| compound | space group | functional | remark | formation energy from the elements [eV per atom] |
|---|---|---|---|---|
| monoclinic SbAsO3 | P21/c | r2SCAN+rVV10 | doubtful: it includes the strain energy of another functional's geometry | -1.43 |